We ran transition-state theory on HSE06-D3(BJ)//r²SCAN+rVV10 on the reaction O-H* + Ru(cymene)(chd) → O-Ru(chd)(cymene·H)* (Ru(cymene)(chd) = (1,3-cyclohexadiene)(p-cymene)ruthenium) on a-SiO₂ (4.1 OH/nm²) (10 Pa gas pressure, 1.45 nm² cell) (remark: r2SCAN+rVV10 missed its lab check on sticking probabilities; a lower path may exist; one patch of a glass that a learned potential made; the adsorbed and transition states count from slightly different forms of the surface; the product can fall back, so it assumes a further step that takes 1 s; the reference surface relaxed to a lower form; the slab has a lower form; with estimated vibrations) and found that its log10 of the net rate per site in s⁻¹, ignoring competing reactions (150 °C) is -8.0, its log10 of the net rate per site in s⁻¹, ignoring competing reactions (250 °C) is -9.4, its log10 of the net rate per site in s⁻¹, ignoring competing reactions (350 °C) is -10.5 and its log10 of the net rate per site in s⁻¹, ignoring competing reactions (450 °C) is -11.3.

When the gas-phase ion-pair formation e⁻ + PH(OMe) → P(OMe)⁺ + H⁻ + e⁻ is calculated with B2GP-PLYP-D3(BJ)//ωB97X-D3(BJ) (remark: not checked against measurements), the thermochemical threshold energy at 0 K is 10.39 eV.

When the Σ33(554)[11̄0] symmetric tilt GB in fcc Al is calculated with RPBE (remark: not checked against measurements), the work of separation is 1.22 J/m².

When SiH3Cl adsorbed on Si-terminated NiSi2(111) precovered with 3.3 (EtCp) per nm² (lateral cell area: 1.54 nm²) is calculated with RPBE//rev-vdW-DF2 (remark: the same calculation in rev-vdW-DF2 missed its lab check on clean surfaces; the layer has a lower arrangement that the search missed; the search may have missed a lower arrangement of the layer), the adsorption energy (negative if bound) is 0.16 eV.

We ran HISS on a Hg-for-Si substitution in beta-trisilicon tetranitride (total spin moment of 1 μB in the -3 charge state and 0 μB in the -4 charge state) (remark: it has rearranged away from the named sites; one charge is never the lowest (negative U); an unsure charge correction) and found that its mass-weighted displacement ΔQ between the charge states (-3/-4) is 4.72 amu^½ Å and its largest displacement of an atom between the charge states (-3/-4) is 0.31 Å.

We ran B2GP-PLYP-D3(BJ)//ωB97X-D3(BJ) on the gas-phase dissociative electron attachment e⁻ + InH2(NHMe) → InH2 + NHMe⁻ (remark: not checked against measurements) and found that its thermochemical threshold energy at 0 K is 2.64 eV.

We ran transition-state theory on r²SCAN+rVV10 on the reaction Ru(tmm)(CO)3 → Ru(tmm)(CO)2* + CO* (Ru(tmm)(CO)3 = tricarbonyl(trimethylenemethane)ruthenium) at a full inhibitor layer of isopropanol (bound by iPrOH → C3H7O* + ½ H2; 3.8 per nm²) on bare Ru(0001) slab (10 Pa gas pressure, 1.57 nm² cell) (remark: not checked against measurements; from a constrained structure, not a true saddle; the inhibitors move aside, over an unknown barrier; the rate leaves out the wait in a deeper state, so may be far too fast; the top may be a constrained point on the way into the layer; with estimated vibrations) and found that its log10 of the net rate per site in s⁻¹, ignoring competing reactions (150 °C) is -7.1, its log10 of the net rate per site in s⁻¹, ignoring competing reactions (250 °C) is -5.9 and its log10 of the net rate per site in s⁻¹, ignoring competing reactions (350 °C) is -5.0.

When a W atom (in F5W; bonded to 5 F, and to 2 O of the surface) of the adsorbed product of the step O-H* + WF6 → O-WF5* + HF on hydroxylated monoclinic HfO2(-111), with 2.3 terminal OH and 2.3 bridging OH per nm² (coverage 0.76 per nm²) is calculated with r²SCAN+rVV10 (remark: the product may have lower forms), the shortest bond length W-F is 1.84 Å, the longest bond length W-F is 2.15 Å, the shortest bond length W-O (to the surface) is 1.70 Å, the longest bond length W-O (to the surface) is 1.98 Å and the height above the adsorbate-free surface's top heavy atom is 0.9 Å.

When the complex formed by a B-for-Si substitution and a C vacancy in 4H-carborundum (P6₃mc, #186) (on the hexagonal site of C and the quasi-cubic site of Si, magnetic moment 0 μB at charge +1 and 1 μB at charge 0, metastable configuration at charge +1) is calculated with DD-r²SCAN, the mass-weighted displacement ΔQ between the charge states (+1/0) is 1.49 amu^½ Å and the largest displacement of an atom between the charge states (+1/0) is 0.16 Å.

We ran r²SCAN molecular dynamics on the O PKA in aluminium oxide (corundum structure, PKA coordinated by 4 Al, 190-atom supercell, T = 0 K, recoil direction about 3° from [112̄0] and 24° from the direction to a bonded neighbor, impact parameter 0.2 Å with the O atom 4.8 Å ahead) (remark: not checked against measurements) and found that its energy stored in the relaxed damage (after a recoil of 42.8 eV) is 11.68 eV.

When H in place of one Si atom 4.4 Å below the Si-terminated tetragonal WSi2(112) surface (H sits at the side of the vacancy, whose formation is included) is calculated with RPBE on rescaled rev-vdW-DF2 geometries (remark: the same calculation in rev-vdW-DF2 missed its lab check on pure metals), the substitution energy (H taken from gaseous ½ H2, Si returned to solid Si) is 2.26 eV.

When a Ga atom (bonded to 3 C, and to Si and Ti of the surface) of intact adsorbed GaEt3 on bare C54-TiSi2(001) (coverage 0.64 per nm²) is calculated with RPBE ΔSCF on r²SCAN+rVV10 geometries (remark: its lab check passed, but had no case like this; the thin slab distorts; the surface is metastable, as it has a lower form; its calibration, in a metal, may not carry over; at best metastable, as a reacted form is lower), the core-level Ga 2p3/2 binding energy (from the Fermi level, calibrated to one measured line) is 1116.10 eV.

We ran ωB97M-V//ωB97X-D3(BJ) on the gas-phase dissociation SiMe(vinyl)⁺ → SiMe⁺ + C2H3 (remark: not checked against measurements) and found that its dissociation energy at 0 K is 2.77 eV.

We ran LC-ωPBE-D3(BJ)/SMD//B3LYP-D4 on Si–N bond cleavage in Si(OH)₃-NHBH₂ (a cluster model of SiBN) by H₃PO₄ in aqueous solution (direct mechanism with no adduct intermediate, 3 additional explicit waters, etchant concentration 1 mol/L) (remark: this method missed its lab check) and found that its Gibbs energy of the reactant complex relative to the separated reactants (25 °C) is 20.2 kJ/mol, its Gibbs energy of the transition state relative to the separated reactants (Si-O forms and Si-N breaks, 25 °C) is 102.7 kJ/mol and its Gibbs energy of the product complex relative to the separated reactants (25 °C) is -26.8 kJ/mol.

We ran r²SCAN+rVV10 on SH on P's site in free-standing monolayer phosphorene and found that its most stable charge with Fermi level in mid gap is 0.00 e.

When a surface O atom (bonded to H and Ga, and to Si of the adsorbate; donating an H bond to O; 0.2 Å above the adsorbate-free surface's top heavy atom) beside intact adsorbed trisilylamine on a-InGaZnO₄ (6.9 OH/nm²) (θ = 0.86 nm⁻²) is calculated with HSE06 ΔSCF on r²SCAN+rVV10 geometries (remark: its lab check passed, but had no case like this; one small patch, and a learned potential made the glass; the surface is metastable, as it has a lower form; at best metastable, as a reacted form is lower), the core-level O 1s binding energy (from the vacuum level of the adsorbate-free surface, calibrated to one measured line) is 536.93 eV and the core-level O 1s binding-energy shift (relative to the substrate's own line) is 2.39 eV.

We ran ωB97M-V/C-PCM//B3LYP-D4 on Si-O bond breaking by acid hydrolysis (H₃O⁺, aqueous) in the Si(OSiH₃)₂Cl-OSiH₃ cluster model of SiO₂ (3 additional explicit waters, etchant concentration 1 mol/L, associative mechanism, alternative to the lowest-energy path located) (remark: this method missed its lab check; a structure keeps a stray imaginary mode; probably too high, as the hydronium must stay beside the bond) and found that its Gibbs energy barrier at 25 °C (largest rise from the reactants or any minimum reached first) is 131.0 kJ/mol.

When Si₂H₆ adsorption on Ge(100)-2×1 with a single Cl on each atom of every dimer (adsorbed without dissociation, 0.78/nm²) is calculated with r²SCAN+rVV10 (remark: at best metastable, as a reacted form is lower in r2SCAN+rVV10), the shortest nonbonded distance from adsorbate Si to surface Cl is 3.64 Å, the largest change in Si-Si bond length on adsorption is 0.005 Å and the largest change in Si-H bond length on adsorption is -0.001 Å.

When the reaction AsH3(g) → AsH2* + H* (dissociative adsorption) at two neighbouring rebonded atoms at a step's foot (bare Si and bare Si) on clean Si(001)-(2×1) surface with rebonded SB step edges (lateral cell area of 4.73 nm²) is calculated with RPBE//r²SCAN+rVV10 (remark: r2SCAN+rVV10 missed its lab check on barriers; a structure isn't fully relaxed; its electronic state is in doubt; the steps were kept buckled, though a level form with spins is lower in some methods), the reverse barrier is 2.09 eV.

We ran r²SCAN with HSE06 band edges on a Ni-for-Y substitution in Al3 N4 Y1 (Cm, #8) (ordered alloy) (remark: less sure for a partly filled d or f shell; the host's gap may be too narrow; this method missed its lab check) and found that its transition level above valence band (+1/0) is 0.96 eV, its transition level below conduction band (+1/0) is 2.75 eV, its transition level above valence band (0/-1) is 2.25 eV and its transition level below conduction band (0/-1) is 1.46 eV.

When Al5 W1 (P6₃22, #182) (W-rich by 0.2 at.%) is calculated with RPBE + transition-state theory with r²SCAN vibrations (remark: the same calculation in r2SCAN missed its lab check on diffusion in compounds; a lower path may exist), the Arrhenius activation energy at 300 °C of the net-transport (not tracer) diffusivity of Al (in the basal plane) is 1.56 eV, the log10 of the net-transport (not tracer) diffusivity of Al in cm²/s at 100 °C (in the basal plane) is -22.9, the log10 of the net-transport (not tracer) diffusivity of Al in cm²/s at 300 °C (in the basal plane) is -15.6 and the log10 of the net-transport (not tracer) diffusivity of Al in cm²/s at 400 °C (in the basal plane) is -13.6.

When the gas-phase oxidative addition of Si₂H₆ to Ni(CO)₃ to form Ni(SiH₃)₂(CO)₃ is calculated with ωB97X-D3(BJ) (remark: the bond is only partly broken in the product), the reaction entropy at 298 K and 1 bar is -158.0 J/(mol K) and the zero-point contribution to the reaction enthalpy is 9.8 kJ/mol.

We ran PBE0-D3(BJ)//ωB97X-D3(BJ) on the gas-phase dissociation LaCl3(NH3) → LaCl2(NH3) + Cl (remark: not checked against measurements) and found that its bond dissociation energy at 0 K is 5.48 eV.

When an O vacancy near the interface of amorphous ZrO2 on amorphous SiO2 (2.7 Å into the amorphous ZrO2 from interface 1, at a site bonded to 3 Zr) is calculated with HSE (remark: one site in one model; this method missed its lab check), the isotropic Zr-91 hyperfine coupling of the atom with the most spin (charge state +1) is 72.5 MHz.

We ran r²SCAN on C at the Σ7(321)[1̄11] symmetric tilt GB in bcc Mo (solute coverage of 1.08 nm⁻²) (remark: this method missed its lab check) and found that its segregation energy from its most stable site in bulk Mo (negative if bound) (most stable site) is -1.85 eV.

We ran PBEsol on HSE06 geometries on the complex formed by an Al-for-Ga substitution and a Ga vacancy in gallium mononitride (charge -1, spin 1, about C1 symmetry, nucleus: Ga with 4 N at 1.93 to 1.98 Å, 1.93 Å from the atom with the most spin) and found that its quadrupole coupling eQVzz/h of ⁶⁹Ga is 15.9 MHz and its net spin on the atom (in its Voronoi cell) is -0.003 electrons.

We ran ωB97M-V//ωB97X-D3(BJ) on Al(CH₃)₂Cl + CH₃ → Al(CH₃)₂ + CH₃Cl (abstraction, gas phase) (remark: this method missed its lab check on activation energies; the saddle lies below the separated products) and found that its activation enthalpy at 298 K (from separated reactants, doublet path) is 159.3 kJ/mol.

We ran DLPNO-CCSD(T)/CBS//B3LYP-D4 plus ωB97M-V/SMD solvation on the splitting of the silicon model compound Si(SiH₃)₂(OH)-SiH₃ at the Si-Si bond by the F⁻ anion in water (1 further explicit water, etchant at 1 mol/L, associative path) (remark: this method missed its lab check; with so few waters the separated reactants lie too high, so the etchant seems too reactive) and found that its Gibbs energy of the reactant complex relative to the separated reactants (25 °C) is -11.9 kJ/mol, its Gibbs energy of the first transition state relative to the separated reactants (Si-F forms, 25 °C) is 7.8 kJ/mol, its Gibbs energy of the first intermediate relative to the separated reactants (adduct, 25 °C) is 3.7 kJ/mol, its Gibbs energy of the second transition state relative to the separated reactants (Si-Si breaks, 25 °C) is 27.8 kJ/mol, its Gibbs energy of the second intermediate relative to the separated reactants (with the bond broken and a new group on the center, 25 °C) is 14.7 kJ/mol and its Gibbs energy of the product complex relative to the separated reactants (25 °C) is -82.9 kJ/mol.

When S at the coherent interface of Cu(111) with two sheets of h-BN (one solute atom per 0.66 nm², matched at 1:1 surface cells, rotated by 0°, BN strained by 0.7% and 0.7%) is calculated with RPBE+D4 (remark: the same calculation in r2SCAN missed its lab check; an idealized interface, with no sites tried inside the BN; includes a transfer of charge that parted faces wouldn't have), the Rice-Wang change in the work of separation per solute atom (negative if embrittling) (solute on the BN fracture surface) is 3.24 eV.

When CH₃C(C)CH₂/CoAl(110) with mixed Al/Co termination is calculated with r²SCAN+rVV10//rev-vdW-DF2 (remark: the same calculation in rev-vdW-DF2 missed its lab check; the slab's lower magnetic state isn't used), the formation energy (against CH4(g) and H2(g)) is 3.65 eV.

When Y in place of Zr at the 180° domain wall on (100) in polar orthorhombic (Pca21) ZrO2 (with the tetragonal pattern kept and the polar layers in register, charge -1, defect at (0, 0, 0) of the non-polar parent's cell, one defect per 51 Å² of wall, wall moving with oxygen staying in its cation tetrahedron) is calculated with PBEsol on r²SCAN+rVV10 geometries (remark: not checked against measurements; depends on the cell's width), the barrier for the same area of wall without the defect is 0.198 eV.

When a free-standing TiO₂(100) thin film (rutile, P42/mnm, 6 cation layers) (oxygen added in peroxide form, 2 O per side in a 54 Å² (2×2) cell) is calculated with one-shot HSE06 on r²SCAN+rVV10 orbitals and geometries (remark: not checked against measurements; the k-mesh can miss a band edge), the ionisation energy (mean of both faces) is 8.51 eV.